Simulation summary

According to transition-state theory on r2SCAN+rVV10, the reaction GeH3C4H9(g) → GeH2C4H9* + H* (dissociative adsorption) at the two atoms of one dimer (bare Si and bare Si) on clean Si(001)-2×1 (2.36 nm² cell) (remark: this method missed its lab check on barriers) has a log10 of the rate constant of crossing the barrier in s⁻¹ (from the adsorbed state, 400 °C) of 10.0, a log10 of the rate constant of crossing the barrier in s⁻¹ (from the adsorbed state, 600 °C) of 10.5, a log10 of the rate constant of crossing the barrier in s⁻¹ (from the adsorbed state, 800 °C) of 10.8 and a log10 of the rate constant of crossing the barrier in s⁻¹ (from the adsorbed state, 1000 °C) of 11.0.

At the transition-state theory on r2SCAN+rVV10 level, the etch step (*O)SiCl3 + HCl(g) + H2O(g) → *OH + H2O(g) + SiCl4(g) (HCl breaking the last Si-O back bond, with H2O as the proton's relay; once the site has reacted with 2 HCl) on SiO$_2$ (amorphous, OH surface density 4.1/nm²) (reacting Si: initial d(Si-O) = 1.61 Å, d(Si-Cl) = 2.01, 2.03, 2.04 Å, 1.61 Å bond broken, 1.45 nm² supercell) (remark: this method missed its lab check on barriers; a proton is already shared or passed in the adsorbed state; one patch of a glass that a learned potential made; one site of one small amorphous model; the products lie above the transition state; the surface is metastable, as it has a lower form) shows a log10 of the rate constant of crossing the barrier in s⁻¹ (from the adsorbed state, 25 °C) of -10.8, a log10 of the rate constant of crossing the barrier in s⁻¹ (from the adsorbed state, 250 °C) of -1.0 and a log10 of the rate constant of crossing the barrier in s⁻¹ (from the adsorbed state, 600 °C) of 4.3.